amorphous SiO2 with 4.1 F per nm², etch step (*O)SiF3 + CF3(g) → *O• + SiF3(CF3)(g) (CF3• breaking the last Si-O back bond, from the Si side; once the site has reacted with 1 HF), at a site where one Si atom starts bonded to F at 1.56, F at 1.56, F at 1.57, O at 1.60 Å, 1.45 nm² cell by rev-vdW-DF2//r2SCAN+rVV10 (remark: r2SCAN+rVV10 missed its lab check on barriers; one patch of a glass that a learned potential made; one site of one small amorphous model; semilocal DFT tends to lower or remove radicals' barriers; the surface is metastable, as it has a lower form) → activation energy from the adsorbed state 2.58 eV, ETS − E_separated reactants 2.31 eV, barrier for the reverse step, starting from the adsorbed products 0.07 eV, overall barrier including desorption (largest rise from any state to a later one) 2.67 eV
wurtzite gallium mononitride [P6₃mc], K atom occupying a Ga lattice site (K_Ga), spin-3/2 center with charge +1, near-Cs symmetry by r2SCAN on HSE06 geometries (remark: a state with opposed spins is lower; the ground state is unsure) → total net spin on gallium atoms -0.07 electrons, total net spin on potassium atoms 0.11 electrons, total net spin on nitrogen atoms 2.96 electrons